crystal  case  method  remark  Bader charge of Au [e]  Bader volume of Au [Å³]  magnetic moment of Au [μB]  distance from Au to its nearest atom [Å]
substitutional gold on an zirconium site in a-Cu50Zr50  mean over sites  DFT-r2SCAN  a learned potential made the glass  -1.20  23.6  0  2.70